Simulation summary

low quartz (O₂Si), F_O–Hf_Si center, net spin 0 μB at charge +1 and 1 μB at charge 0, in a metastable form at charge 0 by r²SCAN (remark: it has rearranged away from the named sites; one charge is never the lowest (negative U); one vibration describes it poorly; from an extrapolated curve; such barriers missed their lab check, and real ones can be far lower) => classical electron trapping barrier from configuration-coordinate potential energy curves, defect charge +1 before capture 0.04 eV, Marcus barrier for electron capture in charge state +1 0.04 eV
monoclinic HfO₂, C_O–La_Hf center, on the O site with 3 Hf neighbours at a mean 2.08 Å, net spin 2 μB at charge +1 and 1 μB at charge 0, in a metastable form at charge 0 by HSE (remark: it has rearranged away from the named sites; one charge is never the lowest (negative U); such barriers missed their lab check, and real ones can be far lower) => classical electron trapping barrier from configuration-coordinate potential energy curves, defect charge +1 before capture 0.94 eV, Marcus barrier for electron capture in charge state +1 0.48 eV
monoclinic Ga₂O₃, point defect S_O, on the O site with 3 Ga neighbours at a mean 1.91 Å, net spin 1 μB at charge +1 and 0 μB at charge 0 by HISS (remark: one charge is never the lowest (negative U); the host also self-traps holes; such barriers missed their lab check, and real ones can be far lower) => hole capture barrier Eb (classical, CCD, initial charge state q = 0) 0.09 eV, Marcus barrier height for hole trapping at the defect with charge 0 0.06 eV
GaN, S_N–Sn_Ga center, net spin 0 μB at charge +2 and 1 μB at charge +1, in a metastable form at charge +2 by HSE (remark: the pair isn't bound at some charges; from an extrapolated curve; such barriers missed their lab check, and real ones can be far lower) => classical electron trapping barrier from configuration-coordinate potential energy curves, defect charge +2 before capture 0.08 eV, Marcus barrier for electron capture in charge state +2 0.10 eV, Marcus barrier height for hole trapping at the defect with charge +1 1.57 eV